Computed values

crystal  space group  theory  conduction-band effective mass [m_e]
KCmTe2  R-3m  r2SCAN+rVV10  0.59
chromium antimony trisulfide  Pnma  r2SCAN+rVV10  1.10
Sr2CoPN  P21/m  DFT (r2SCAN)  3.30
GdScS2I2  Pmm2  r2SCAN+rVV10  1.70
C12H16Br2MnN8  C2/c  r2SCAN+rVV10  4.80
NaSrFeH6  F-43m  DFT (r2SCAN)  3.90
Cs2RbAu3Bi2  R-3m  r2SCAN+rVV10  0.43
K2Re3Se6  C2/c  DFT (r2SCAN)  1.80